Relaxed structures from a DFT study of a Si vacancy near the interface of SiO2 on relaxed Si0.5Ge0.5(001)

They can include metastable forms and reference structures, such as a clean host or a free molecule. Learned potentials proposed many of the starting structures, and made any amorphous part.

A periodic cell (Ge47H4O72Si88, charge -4), relaxed in r2SCAN:
211
Lattice="11.1006 0 0 0 11.1006 0 0.0499 0.6202 30.3851" pbc="T T T"
O 3.424 0.1 0.369
Ge 1.722 7.257 0.521
O 5.103 9.209 0.536
O 10.732 0.835 0.593
Ge 6.636 1.091 0.6
Si 4.796 4.736 0.622
Si 9.458 4.261 0.731
Si 6.65 6.291 0.664
Si 9.935 10.517 0.835
Si 1.874 2.961 1.589
Ge 10.651 2.398 1.673
Si 2.782 5.389 1.684
Si 5.688 8.193 1.712
Si 2.788 0.659 1.838
Ge 5.686 2.917 1.941
Ge 0.14 8.677 1.854
Si 8.123 11.094 2.147
Si 8.306 5.635 2.206
Ge 4.081 6.933 3.156
Si 1.564 10.034 3.202
Ge 9.863 7.115 3.309
Si 6.914 9.519 3.325
Ge 4.334 1.483 3.406
Ge 9.484 1.421 3.522
Si 7.017 4.193 3.488
Si 2.694 2.908 4.412
Ge 0.221 5.386 4.37
Si 2.795 8.485 4.577
Ge 5.487 5.586 4.694
Si 8.402 8.372 4.721
Ge 5.624 11.022 4.703
Ge 0.035 11.165 4.713
Si 8.337 2.926 4.917
Ge 1.367 6.986 5.909
Ge 1.487 1.541 6.017
Si 4.012 4.182 5.973
Ge 6.964 1.41 6.141
Si 9.8 4.378 6.053
Ge 6.983 6.976 6.077
Si 4.127 9.761 6.069
Si 9.71 9.792 6.095
Ge 0.046 2.935 7.425
Ge 5.492 2.893 7.42
Si 2.747 5.621 7.36
Ge 0.035 8.409 7.427
Ge 5.571 8.44 7.449
Si 2.761 11.149 7.431
Si 8.346 5.583 7.474
Si 8.367 11.149 7.491
Ge 4.114 1.466 8.846
Ge 9.729 1.499 8.833
Si 6.965 4.228 8.838
Si 1.442 4.284 8.826
Ge 4.12 7.001 8.796
Si 1.43 9.788 8.845
Ge 9.68 7.031 8.854
Si 6.977 9.814 8.852
Si 2.785 2.93 10.217
Si 8.347 2.893 10.217
Ge 5.537 5.6 10.206
Ge 11.106 5.603 10.231
Si 2.797 8.428 10.22
Si 8.317 8.46 10.226
Ge 0.033 11.172 10.24
Ge 5.58 11.181 10.238
Ge 1.454 1.518 11.632
Si 4.131 4.266 11.628
Si 9.678 4.251 11.622
Ge 1.434 7.006 11.633
Ge 6.951 7.036 11.606
Si 4.158 9.805 11.592
Si 9.677 9.816 11.598
Ge 7.005 1.508 11.653
Si 2.841 11.187 12.943
Ge 0.032 2.949 13.049
Ge 5.608 3.01 13.02
Si 2.773 5.57 13.044
Si 8.311 5.616 12.962
Ge 11.061 8.428 12.956
Ge 5.543 8.466 13.037
Si 8.363 11.17 13.015
Si 1.395 9.836 14.222
Ge 4.244 1.519 14.371
Ge 9.703 1.522 14.426
Ge 4.068 7.041 14.428
Ge 9.674 6.959 14.395
Si 7.016 9.806 14.406
Si 1.45 4.257 14.525
Si 6.947 4.425 14.476
Si 8.315 2.999 15.743
Si 2.622 8.484 15.692
Ge 0.107 11.181 15.736
Si 2.823 2.826 15.846
Si 8.379 8.436 15.773
Ge 5.734 11.23 15.807
Ge 0.054 5.707 15.917
Ge 5.535 5.809 15.921
Ge 3.757 10.217 16.842
Si 10.208 9.379 16.923
Si 2.029 0.82 16.96
Si 7.163 1.551 17.137
Si 4.232 4.212 17.138
Si 0.834 7.716 17.063
Ge 9.825 4.099 17.255
Si 6.947 7.301 17.288
H 10.801 3.043 17.801
O 8.441 0.997 18.085
O 7.614 6.151 18.238
Si 5.49 2.625 18.335
O 3.314 5.073 18.279
H 3.927 9.805 18.306
O 6.431 8.407 18.436
O 9.82 9.846 18.483
O 1.851 0.754 18.646
O 1.053 7.594 18.737
O 4.388 1.488 18.82
Si 8.797 5.374 19.006
Si 8.961 11.028 19.165
Si 2.95 1.532 19.543
Si 2.428 4.588 19.534
O 0.904 5.102 19.467
O 9.834 6.507 19.572
O 2.357 3.01 19.656
O 6.019 3.225 19.767
Si 0.331 6.585 19.77
O 7.622 10.399 19.837
Si 6.617 9.143 19.858
O 9.891 0.65 20.313
O 8.106 4.704 20.342
O 5.173 9.68 20.417
Si 6.614 4.278 20.801
O 3.023 5.108 20.943
O 5.62 5.556 20.906
O 7.197 8.146 21.027
O 3.179 1.027 21.059
O 3.916 7.526 21.196
O 0.652 6.95 21.316
Si 4.21 5.984 21.55
Si 4.373 8.999 21.653
Si 10.414 11.39 21.799
O 10.021 9.843 22.034
O 3.047 9.788 22.113
O 0.908 11.492 22.092
O 6.633 3.554 22.239
Si 2.51 11.315 22.266
Si 6.933 8.155 22.625
O 9.635 1.205 22.884
Si 0.45 6.709 22.891
O 5.47 8.846 22.869
O 6.963 6.628 23.137
O 4.169 5.775 23.16
O 10.953 5.267 23.326
O 10.428 7.709 23.442
Si 9.667 9.105 23.419
O 8.057 8.956 23.477
O 1.857 6.942 23.65
O 3.019 0.706 23.72
Si 6.35 3.161 23.769
O 4.923 2.458 24.02
O 7.415 2.01 24.139
Si 9.014 1.891 24.207
O 9.613 3.361 24.326
Si 3.155 6.266 24.332
Si 10.05 4.866 24.619
Si 7.16 5.99 24.617
O 6.494 4.513 24.656
O 10.232 9.916 24.674
Si 3.922 1.471 24.828
O 8.75 5.813 24.835
O 2.737 4.995 25.221
O 3.887 7.389 25.229
O 9.312 1.056 25.548
O 2.929 2.415 25.685
O 6.476 7.044 25.657
O 4.698 11.58 25.866
O 10.934 4.918 25.959
Si 10.189 10.874 25.962
Si 3.109 3.884 26.334
Si 5.073 7.588 26.321
O 0.579 11.372 26.323
O 4.628 4.1 26.833
O 5.068 9.145 26.775
O 9.554 10.071 27.207
Si 4.43 10.601 27.168
O 2.824 10.544 27.326
O 2.216 4.015 27.639
Si 10.705 5.112 27.555
O 4.789 6.638 27.594
Si 1.435 11.266 27.708
O 9.191 5.648 27.761
O 6.785 4.874 27.884
Si 5.195 5.101 27.976
O 0.594 6.292 28.063
O 1.573 1.61 28.385
O 10.954 3.711 28.36
O 5.001 11.127 28.594
Si 1.364 3.179 28.75
Si 10.18 9.758 28.683
O 0.632 10.254 28.672
Si 7.962 5.494 28.798
O 10.163 8.189 29.007
O 4.643 4.785 29.441
O 7.406 6.863 29.495
Si 0.172 7.058 29.459
H 7.472 2.115 29.736
O 9.368 10.622 29.761
O 8.402 4.452 29.954
O 1.842 3.565 30.215
H 2.79 8.792 30.216
O 10.529 5.917 30.344
Si 4.949 11.304 30.259

A periodic cell (Ge47H4O72Si88, charge -3, net moment 1 μB), relaxed in r2SCAN:
211
Lattice="11.1006 0 0 0 11.1006 0 0.0499 0.6202 30.3851" pbc="T T T"
O 10.44 5.466 0.023
O 10.926 0.507 0.439
O 3.479 11.07 0.442
Ge 1.78 7.324 0.471
O 5.274 9.218 0.466
Ge 6.612 1.181 0.6
Si 4.678 4.876 0.69
Si 6.637 6.327 0.706
Si 9.533 4.388 0.871
Si 9.944 10.351 0.861
Si 0.904 1.651 0.968
Si 5.831 8.29 1.72
Si 2.675 0.406 1.858
Ge 5.59 3.003 1.933
Si 2.739 5.575 1.874
Ge 0.135 8.564 1.893
Si 8.212 0.16 2.101
Ge 11.026 3.298 2.343
Si 8.217 5.655 2.27
Ge 4.181 7.088 3.128
Ge 4.03 1.735 3.332
Ge 9.864 7.04 3.333
Si 6.983 9.694 3.298
Si 1.544 9.9 3.291
Ge 9.598 1.619 3.413
Si 6.965 4.182 3.541
Ge 0.247 5.224 4.443
Si 2.856 8.456 4.646
Ge 5.484 11.184 4.619
Ge 0.039 0.148 4.671
Si 2.613 3.184 4.742
Ge 5.49 5.659 4.708
Si 8.435 8.444 4.735
Si 8.314 2.887 4.93
Ge 1.428 6.948 5.941
Ge 6.922 1.414 6.136
Ge 1.471 1.554 6.09
Si 4.127 4.292 6.145
Si 9.771 4.299 6.111
Ge 7.012 7.028 6.073
Si 4.146 9.821 6.074
Si 9.76 9.85 6.093
Ge 0.083 8.438 7.42
Ge 0.037 2.92 7.51
Ge 5.573 2.919 7.499
Si 8.376 5.637 7.484
Si 2.782 5.678 7.482
Ge 5.6 8.485 7.454
Si 2.79 11.175 7.474
Si 8.364 11.163 7.494
Ge 4.134 1.512 8.877
Ge 9.71 1.504 8.881
Si 1.441 4.304 8.878
Si 7.018 4.275 8.884
Ge 4.156 7.08 8.853
Ge 9.717 7.08 8.855
Si 1.451 9.811 8.874
Si 6.992 9.836 8.877
Ge 5.565 5.648 10.238
Si 8.375 2.922 10.273
Si 2.796 2.951 10.262
Ge 11.11 5.641 10.262
Si 2.816 8.474 10.274
Si 8.337 8.481 10.25
Ge 0.039 11.191 10.27
Ge 5.586 11.216 10.265
Si 4.155 4.301 11.65
Ge 6.975 7.063 11.645
Si 4.181 9.845 11.644
Si 9.693 9.833 11.628
Ge 1.456 1.547 11.669
Ge 7.014 1.54 11.682
Si 9.712 4.275 11.671
Ge 1.45 7.03 11.655
Ge 5.612 3.022 13.047
Si 8.325 5.636 13.012
Ge 11.081 8.443 12.978
Si 2.852 11.226 13.006
Si 8.38 11.202 13.046
Ge 0.054 2.972 13.097
Si 2.784 5.598 13.073
Ge 5.558 8.477 13.064
Si 1.398 9.855 14.254
Ge 4.257 1.555 14.413
Ge 9.707 6.975 14.408
Ge 4.081 7.062 14.45
Si 7.033 9.819 14.415
Ge 9.715 1.55 14.459
Si 6.95 4.425 14.503
Si 1.467 4.281 14.565
Si 2.631 8.496 15.714
Si 8.325 3.01 15.791
Si 8.391 8.439 15.775
Ge 0.096 11.194 15.767
Ge 5.724 11.224 15.811
Si 2.833 2.844 15.901
Ge 0.062 5.719 15.953
Ge 5.524 5.817 15.952
Si 10.201 9.388 16.949
Ge 3.753 10.23 16.861
Si 2.02 0.825 16.982
Si 0.84 7.734 17.08
Si 7.141 1.546 17.151
Si 4.229 4.243 17.229
Ge 9.819 4.139 17.313
Si 6.952 7.302 17.271
H 10.8 3.078 17.837
O 8.38 0.934 18.092
O 7.623 6.191 18.256
O 6.384 8.443 18.341
H 3.93 9.838 18.324
Si 5.501 2.628 18.397
O 3.292 5.069 18.366
O 9.808 9.833 18.506
O 1.841 0.731 18.658
O 1.065 7.638 18.742
O 4.35 1.535 18.849
Si 8.802 5.437 19.056
Si 8.925 10.996 19.195
O 0.88 5.167 19.531
Si 2.907 1.54 19.568
O 2.251 2.998 19.648
Si 2.374 4.579 19.605
O 9.835 6.582 19.601
O 6.154 3.127 19.807
Si 0.335 6.667 19.806
Si 6.56 9.097 19.808
O 7.6 10.328 19.861
O 9.855 0.661 20.308
O 8.111 4.766 20.38
O 5.116 9.629 20.362
Si 6.659 4.225 20.855
O 5.555 5.409 20.914
O 7.08 7.994 20.9
O 2.969 5.022 21.036
O 3.159 1.03 21.071
O 3.888 7.439 21.137
O 0.672 7.118 21.32
Si 4.181 5.913 21.582
Si 4.322 8.926 21.595
Si 10.403 11.4 21.794
O 9.927 9.876 22.014
O 3.021 9.746 22.065
O 0.903 11.427 22.071
O 6.774 3.495 22.282
Si 2.505 11.277 22.263
Si 6.843 7.989 22.504
O 5.424 8.745 22.793
O 9.71 1.27 22.877
Si 0.517 6.858 22.901
O 6.838 6.476 23.051
O 10.975 5.419 23.249
O 4.179 5.774 23.195
O 8.004 8.731 23.309
Si 9.556 9.105 23.374
O 10.585 7.902 23.544
O 1.936 7.024 23.641
O 3.041 0.669 23.706
Si 6.463 3.085 23.808
O 5.046 2.339 23.959
Si 9.166 1.973 24.226
O 9.655 3.485 24.191
O 7.554 1.981 24.252
Si 3.188 6.314 24.367
Si 10.062 4.989 24.521
Si 7.138 5.95 24.562
O 6.542 4.446 24.695
O 8.741 5.904 24.701
O 9.694 10.024 24.652
Si 3.972 1.451 24.787
O 2.73 5.064 25.26
O 3.93 7.42 25.272
O 9.678 1.28 25.588
O 3.025 2.487 25.574
O 6.5 7.017 25.604
O 10.901 5.085 25.88
Si 10.145 10.868 25.919
O 4.688 11.572 25.869
O 0.652 10.827 26.066
Si 3.137 3.915 26.321
Si 5.15 7.601 26.33
O 5.208 9.162 26.762
O 4.614 4.177 26.903
O 9.469 10.237 27.237
Si 4.481 10.571 27.16
O 2.883 10.361 27.305
Si 10.629 5.111 27.48
Si 1.432 11.015 27.485
O 2.178 3.926 27.589
O 4.906 6.692 27.634
O 1.409 1.474 27.84
O 9.116 5.61 27.758
O 10.821 3.599 28.069
O 6.737 4.773 28.139
Si 5.172 5.144 28.086
O 0.58 6.165 28.111
Si 1.181 2.962 28.411
Si 10.15 9.737 28.635
O 0.607 10.22 28.611
O 4.998 11.164 28.578
O 10.191 8.149 28.81
Si 7.99 5.438 28.918
Si 0.19 7.079 29.424
O 4.462 4.937 29.505
O 7.458 6.835 29.577
H 7.371 2.287 29.724
O 9.34 10.446 29.821
O 1.505 3.001 29.971
O 8.558 4.438 30.06
H 2.682 9.032 30.186
Si 5.008 11.305 30.245

A periodic cell (Ge47H4O72Si88, charge -3, net moment 1 μB), relaxed in r2SCAN:
211
Lattice="11.1006 0 0 0 11.1006 0 0.0499 0.6202 30.3851" pbc="T T T"
O 3.431 0.115 0.38
Ge 1.719 7.238 0.52
O 5.096 9.216 0.544
O 10.745 0.832 0.605
Ge 6.645 1.087 0.597
Si 4.808 4.726 0.614
Si 9.452 4.263 0.721
Si 6.653 6.293 0.658
Si 9.943 10.514 0.834
Si 1.864 2.97 1.564
Ge 10.643 2.4 1.667
Si 2.794 5.373 1.674
Si 5.683 8.193 1.707
Si 2.804 0.677 1.846
Ge 5.7 2.913 1.939
Ge 0.149 8.674 1.852
Si 8.129 11.092 2.147
Si 8.309 5.638 2.204
Ge 4.082 6.922 3.157
Si 1.565 10.042 3.196
Ge 9.867 7.117 3.307
Si 6.918 9.516 3.324
Ge 4.348 1.493 3.415
Ge 9.487 1.423 3.52
Si 7.023 4.196 3.487
Si 2.707 2.912 4.426
Ge 0.224 5.392 4.374
Si 2.802 8.486 4.57
Ge 5.495 5.587 4.695
Si 8.408 8.373 4.719
Ge 5.633 11.024 4.704
Ge 0.037 11.17 4.709
Si 8.344 2.93 4.917
Ge 1.371 6.991 5.908
Ge 1.493 1.537 6.016
Si 4.027 4.186 5.98
Ge 6.973 1.413 6.142
Si 9.809 4.378 6.054
Ge 6.99 6.979 6.075
Si 4.136 9.761 6.066
Si 9.716 9.794 6.092
Ge 0.056 2.932 7.425
Ge 5.5 2.891 7.425
Si 2.755 5.629 7.366
Ge 0.043 8.41 7.426
Ge 5.578 8.438 7.45
Si 2.767 11.149 7.432
Si 8.351 5.586 7.471
Si 8.376 11.151 7.496
Ge 4.123 1.464 8.844
Ge 9.743 1.498 8.835
Si 6.971 4.227 8.836
Si 1.446 4.285 8.827
Ge 4.131 7.003 8.8
Ge 9.689 7.032 8.848
Si 1.436 9.788 8.845
Si 6.984 9.811 8.852
Si 2.793 2.925 10.218
Si 8.356 2.889 10.218
Ge 5.549 5.605 10.211
Ge 11.109 5.604 10.23
Si 2.803 8.426 10.223
Si 8.325 8.456 10.227
Ge 0.042 11.173 10.246
Ge 5.583 11.181 10.241
Ge 1.459 1.523 11.639
Si 9.688 4.249 11.625
Si 4.141 4.268 11.625
Ge 1.434 7.006 11.631
Ge 6.957 7.041 11.614
Si 4.166 9.806 11.599
Si 9.683 9.814 11.599
Ge 7.011 1.509 11.652
Ge 5.61 3.001 13.02
Si 2.775 5.575 13.042
Si 8.319 5.618 12.97
Ge 11.068 8.428 12.958
Ge 5.545 8.46 13.041
Si 2.849 11.191 12.962
Si 8.369 11.17 13.02
Ge 0.033 2.947 13.053
Si 1.397 9.834 14.232
Ge 4.255 1.519 14.378
Ge 9.709 1.52 14.428
Ge 4.071 7.039 14.428
Ge 9.685 6.959 14.393
Si 7.021 9.8 14.404
Si 1.447 4.26 14.524
Si 6.949 4.419 14.47
Si 8.322 2.996 15.745
Si 2.626 8.478 15.699
Ge 0.102 11.176 15.743
Si 2.819 2.817 15.843
Si 8.379 8.428 15.776
Ge 5.732 11.218 15.808
Ge 0.057 5.703 15.925
Ge 5.535 5.809 15.921
Ge 3.757 10.21 16.848
Si 10.202 9.377 16.932
Si 2.025 0.812 16.965
Si 7.161 1.551 17.138
Si 4.227 4.211 17.14
Si 0.835 7.715 17.072
Ge 9.824 4.1 17.266
Si 6.948 7.293 17.296
H 10.807 3.038 17.784
O 8.433 0.978 18.069
O 7.616 6.136 18.231
Si 5.486 2.623 18.346
O 3.307 5.071 18.269
H 3.935 9.805 18.311
O 6.427 8.399 18.432
O 9.814 9.84 18.487
O 1.852 0.747 18.645
O 1.05 7.599 18.74
O 4.384 1.485 18.819
Si 8.797 5.373 19.019
Si 8.951 11.023 19.169
Si 2.945 1.531 19.547
Si 2.424 4.589 19.531
O 0.902 5.108 19.457
O 2.351 3.01 19.631
O 9.833 6.512 19.568
O 6.02 3.236 19.762
Si 0.33 6.588 19.776
O 7.606 10.397 19.826
Si 6.606 9.137 19.86
O 9.878 0.653 20.308
O 8.103 4.706 20.35
O 5.16 9.672 20.407
Si 6.608 4.285 20.811
O 3.026 5.101 20.935
O 5.615 5.562 20.904
O 7.19 8.144 21.025
O 3.173 1.036 21.063
O 3.902 7.525 21.193
O 0.653 6.949 21.318
Si 4.204 5.986 21.552
Si 4.361 8.998 21.651
Si 10.405 11.394 21.799
O 10.012 9.846 22.03
O 3.037 9.793 22.104
O 0.9 11.498 22.082
O 6.619 3.552 22.24
Si 2.5 11.319 22.268
Si 6.925 8.157 22.626
O 9.625 1.209 22.879
Si 0.446 6.712 22.895
O 5.461 8.847 22.862
O 6.954 6.629 23.138
O 4.161 5.775 23.158
O 10.948 5.27 23.324
O 10.42 7.713 23.435
Si 9.66 9.109 23.417
O 8.049 8.96 23.473
O 3.009 0.706 23.721
O 1.852 6.948 23.652
Si 6.341 3.16 23.773
O 4.913 2.459 24.022
O 7.406 2.008 24.138
Si 9.005 1.892 24.205
O 9.601 3.364 24.317
Si 3.15 6.269 24.334
Si 10.042 4.867 24.615
Si 7.155 5.992 24.619
O 6.489 4.514 24.655
O 10.226 9.919 24.671
Si 3.913 1.471 24.829
O 8.746 5.817 24.835
O 2.73 4.998 25.221
O 3.885 7.392 25.228
O 9.311 1.06 25.547
O 2.919 2.414 25.687
O 6.472 7.045 25.66
O 4.689 11.581 25.867
O 10.928 4.912 25.956
Si 10.185 10.876 25.959
Si 3.103 3.885 26.33
Si 5.069 7.59 26.321
O 0.576 11.372 26.323
O 4.622 4.098 26.831
O 5.066 9.145 26.78
O 9.552 10.074 27.207
Si 4.426 10.602 27.168
O 2.821 10.542 27.333
Si 10.701 5.111 27.548
O 2.21 4.019 27.637
O 4.782 6.638 27.594
Si 1.432 11.265 27.706
O 9.19 5.653 27.761
O 6.782 4.878 27.877
Si 5.19 5.101 27.968
O 0.59 6.291 28.059
O 1.569 1.61 28.387
O 10.947 3.712 28.36
O 4.996 11.13 28.596
Si 1.357 3.179 28.739
Si 10.179 9.761 28.68
O 0.63 10.255 28.676
Si 7.957 5.499 28.789
O 10.161 8.192 29.013
O 4.647 4.78 29.438
O 7.404 6.868 29.492
Si 0.167 7.056 29.451
H 7.485 2.117 29.739
O 9.371 10.625 29.764
O 8.392 4.458 29.95
O 1.836 3.568 30.207
H 2.814 8.763 30.246
O 10.529 5.918 30.346
Si 4.949 11.309 30.256

A periodic cell (Ge47H4O72Si88, charge -2), relaxed in r2SCAN:
211
Lattice="11.1006 0 0 0 11.1006 0 0.0499 0.6202 30.3851" pbc="T T T"
O 3.438 0.131 0.388
Ge 1.72 7.229 0.519
O 10.753 0.829 0.612
Ge 6.653 1.087 0.595
Si 4.818 4.725 0.609
O 5.091 9.224 0.553
Si 9.448 4.265 0.714
Si 6.656 6.298 0.652
Si 9.947 10.512 0.832
Si 1.857 2.976 1.529
Ge 10.639 2.402 1.658
Si 2.803 5.366 1.668
Si 5.684 8.195 1.704
Ge 0.158 8.674 1.85
Si 2.812 0.692 1.851
Ge 5.712 2.915 1.937
Si 8.135 11.093 2.147
Si 8.313 5.644 2.2
Ge 4.084 6.919 3.155
Si 1.569 10.049 3.192
Ge 9.87 7.124 3.302
Si 6.918 9.52 3.324
Ge 4.353 1.514 3.422
Ge 9.492 1.428 3.517
Si 7.029 4.202 3.486
Si 2.715 2.93 4.444
Ge 0.224 5.396 4.37
Si 2.808 8.489 4.564
Ge 5.5 5.592 4.694
Si 8.412 8.38 4.715
Ge 5.635 11.033 4.699
Ge 0.043 11.178 4.705
Si 8.352 2.936 4.914
Ge 1.379 6.993 5.902
Ge 1.503 1.538 6.015
Si 4.042 4.192 5.99
Ge 6.982 1.417 6.138
Si 9.817 4.382 6.054
Ge 6.997 6.983 6.069
Si 4.143 9.765 6.061
Si 9.724 9.799 6.087
Ge 0.067 2.933 7.421
Ge 5.514 2.893 7.426
Si 2.763 5.637 7.371
Ge 0.052 8.413 7.42
Ge 5.587 8.441 7.445
Si 2.773 11.149 7.432
Si 8.356 5.589 7.469
Si 8.385 11.155 7.497
Ge 4.131 1.468 8.837
Ge 9.759 1.501 8.832
Si 6.978 4.23 8.835
Si 1.448 4.288 8.825
Ge 4.143 7.011 8.8
Ge 9.697 7.037 8.839
Si 1.442 9.787 8.843
Si 6.989 9.812 8.85
Si 2.801 2.922 10.217
Si 8.37 2.889 10.217
Ge 5.559 5.612 10.211
Ge 11.111 5.608 10.226
Si 2.81 8.427 10.226
Si 8.333 8.456 10.226
Ge 0.051 11.174 10.247
Ge 5.584 11.186 10.24
Ge 1.464 1.529 11.645
Ge 7.018 1.512 11.646
Si 9.703 4.248 11.627
Si 4.152 4.271 11.621
Ge 1.436 7.006 11.625
Ge 6.962 7.047 11.617
Si 4.176 9.807 11.607
Si 9.692 9.815 11.598
Ge 5.612 2.989 13.018
Si 2.778 5.581 13.044
Si 8.328 5.623 12.98
Ge 11.077 8.426 12.96
Ge 5.548 8.454 13.045
Si 2.857 11.197 12.987
Si 8.375 11.174 13.026
Ge 0.035 2.942 13.061
Si 1.399 9.831 14.243
Ge 4.269 1.518 14.387
Ge 9.715 1.518 14.434
Ge 4.077 7.039 14.43
Ge 9.7 6.96 14.393
Si 7.028 9.792 14.402
Si 1.444 4.262 14.523
Si 6.951 4.408 14.461
Si 2.63 8.469 15.708
Si 2.817 2.804 15.843
Si 8.328 2.991 15.751
Si 8.381 8.418 15.781
Ge 0.097 11.171 15.756
Ge 5.728 11.203 15.812
Ge 0.057 5.699 15.939
Ge 5.537 5.808 15.924
Si 10.198 9.372 16.947
Ge 3.757 10.2 16.858
Si 2.023 0.802 16.974
Si 7.16 1.548 17.143
Si 4.223 4.21 17.149
Si 0.838 7.712 17.086
Ge 9.821 4.101 17.285
Si 6.951 7.283 17.307
H 10.808 3.031 17.774
O 8.425 0.955 18.057
O 7.618 6.12 18.228
O 3.299 5.067 18.263
H 3.944 9.803 18.32
Si 5.486 2.618 18.364
O 6.423 8.392 18.426
O 9.809 9.833 18.497
O 1.855 0.736 18.648
O 1.053 7.606 18.747
O 4.381 1.484 18.826
Si 8.798 5.375 19.038
Si 8.942 11.015 19.178
O 0.899 5.115 19.447
Si 2.416 4.587 19.531
Si 2.939 1.529 19.557
O 2.339 3.007 19.604
O 9.835 6.522 19.562
O 6.036 3.244 19.759
Si 0.331 6.594 19.785
O 7.59 10.393 19.817
Si 6.593 9.129 19.861
O 9.863 0.655 20.308
O 8.104 4.715 20.366
O 5.145 9.664 20.395
Si 6.607 4.29 20.825
O 3.026 5.088 20.931
O 5.607 5.562 20.9
O 7.18 8.136 21.02
O 3.164 1.048 21.072
O 3.886 7.52 21.178
O 0.656 6.947 21.322
Si 4.195 5.986 21.552
Si 4.345 8.992 21.643
Si 10.393 11.396 21.803
O 9.999 9.848 22.025
O 3.022 9.793 22.088
O 0.89 11.5 22.076
O 6.61 3.547 22.244
Si 2.489 11.318 22.272
Si 6.912 8.151 22.624
O 9.613 1.21 22.879
Si 0.439 6.713 22.902
O 5.446 8.84 22.851
O 6.943 6.624 23.135
O 4.151 5.783 23.155
O 10.941 5.27 23.32
O 10.406 7.712 23.425
Si 9.645 9.108 23.413
O 8.034 8.96 23.465
O 3.002 0.695 23.724
O 1.843 6.954 23.658
Si 6.333 3.156 23.781
O 4.905 2.452 24.018
O 7.401 2.009 24.145
Si 9 1.893 24.212
O 9.6 3.363 24.318
Si 3.143 6.275 24.337
Si 10.036 4.866 24.612
Si 7.147 5.99 24.62
O 6.476 4.514 24.657
O 10.21 9.916 24.668
Si 3.907 1.466 24.831
O 8.737 5.814 24.83
O 2.73 4.998 25.216
O 3.881 7.396 25.229
O 9.31 1.059 25.55
O 2.912 2.412 25.683
O 6.467 7.046 25.659
O 10.925 4.921 25.95
O 4.685 11.579 25.869
Si 10.179 10.87 25.959
Si 3.099 3.882 26.324
Si 5.064 7.591 26.323
O 0.574 11.357 26.318
O 4.617 4.092 26.832
O 5.065 9.145 26.787
O 9.547 10.069 27.209
Si 4.424 10.601 27.171
O 2.82 10.54 27.339
Si 10.697 5.116 27.541
O 2.201 4.019 27.627
O 4.775 6.635 27.593
Si 1.428 11.259 27.703
O 9.189 5.663 27.758
O 6.779 4.882 27.871
Si 5.187 5.099 27.963
O 0.589 6.292 28.059
O 1.556 1.607 28.379
O 10.937 3.715 28.353
O 4.994 11.133 28.6
Si 1.346 3.176 28.721
Si 10.176 9.759 28.681
O 0.628 10.251 28.679
Si 7.953 5.505 28.781
O 10.159 8.191 29.023
O 4.651 4.777 29.438
Si 0.165 7.054 29.448
O 7.402 6.874 29.489
H 7.496 2.125 29.744
O 9.371 10.624 29.767
O 8.387 4.465 29.946
O 1.83 3.567 30.19
O 10.535 5.915 30.35
H 2.83 8.749 30.263
Si 4.95 11.314 30.255
